| compound | case | method | remark | segregation energy from an interstitial site in bulk Cu (negative if bound) [eV] |
|---|---|---|---|---|
| O at the coincidence interface of Cu(111) with Mo(110) | most stable interstitial site, one solute atom per 1.11 nm², matched at 10:8 surface cells, rotated by 5.3°, Mo strained by 0.3% and -1.7% | r²SCAN | not checked against measurements; an idealized interface, with no sites tried inside the Mo | -1.61 |